DFT results

r2SCAN gives Cu2C3S3 in P-1 a lattice constant a of 3.884 Å, a cell length b of 8.232 Å and a unit cell dimension c of 8.319 Å.

HSE06 predicts that Ba-site Cs (site 2 of 3) in Ba5La3S8 in R-3m (substitution level 1/10) has a density of electronic states g(E) within roughly 0.4 eV on either side of the Fermi level of 0.261 states/eV per atom.